Simulation summary

Hg3Zn5S5Se3 [P3m1], +2.4% biaxial strain in the (0001) plane | SCAN0 | calculated band gap 1.7 eV
Ga2Al3As5 [Cm, #8] | HSE03 | calculated band gap 1.9 eV
Cd4SnGeO8 [C2/m, #12], ε_biax = +1.5% in the (010) plane | HSE12 | calculated band gap 2.3 eV
YbRu2Si2 [I4/mmm] | DFT-r2SCAN | calculated band gap 0.0 eV
MoSi2-type Au2Al [I4/mmm, #139], +0.8% strain applied along the [110] axis | DFT-HSE06 | calculated band gap 0.0 eV; vs experimental value: unstrained Au2Al (phase not stated): band gap 0 eV (metallic, no gap)
stannite Cu2HgSiTe4 [I-42m, #121], ε_biax = +1% in the (110) plane | DFT-r2SCAN | calculated band gap 0.2 eV
MgAgGaSe3 [Cm, #8] | evGW0@r2SCAN | calculated band gap 1.6 eV
Ag3Al [Pmm2, #25] | DFT-PBEsol | calculated band gap 0.0 eV
Sc2AlIn [Fm-3m, #225], cell parameters taken from Sc2ZnIn | BEEF-vdW | calculated band gap 0.0 eV
AlGaN2 [R3m], -1.6% biaxial strain in the (0001) plane | DFT-HSE06 | calculated band gap 4.0 eV
LaPt4Al3 [R-3m], +0.75% biaxial strain in the (11-20) plane | DFT-HSE06 | calculated band gap 0.0 eV
NaGeSb [P63mc], +2% biaxial strain in the (0001) plane, other dimensions held | HSEsol+SOC | calculated band gap 0.2 eV
TaMo3 [Fm-3m, #225] | DFT-HSE06 | calculated band gap 0.0 eV
AlSb [P42/mnm, #136] | DFT-HSE06 | calculated band gap 1.3 eV; vs experimental value: AlSb (phase not stated): band gap 1.6 eV (indirect, conduction minimum near X)
CO2 [Cc] | DD-RSH-CAM | calculated band gap 12.3 eV
K2NaPO4 [I-4, #82] | RS-DDH | calculated band gap 8.1 eV
TiNbMo4 [P-3m1, #164] | DFT-HSE06 | calculated band gap 0.0 eV
Rb2KNa3F6 [C2, #5] | r2SCAN+D3(BJ) | calculated band gap 6.3 eV
V5Si [R-3m, #166], cell parameters taken from Ti5Si | DFT-PBEsol | calculated band gap 0.0 eV
MoAu2 [Fd-3m] | MS2 | calculated band gap 0.0 eV
In3Al2P2Sb3 [R3m, #160], cell parameters taken from Ga3Al2P2Sb3 | DFT-HSE06 | calculated band gap 0.0 eV
WMo3S6Te2 [P3m1, #156] | M05 | calculated band gap 1.7 eV
Na2Al2PoTe3 [Fmm2] | DFT-PBEsol | calculated band gap 1.1 eV
GdScO2 [R-3m, #166], 4 GPa | LDA+U+SOC | calculated band gap 0.0 eV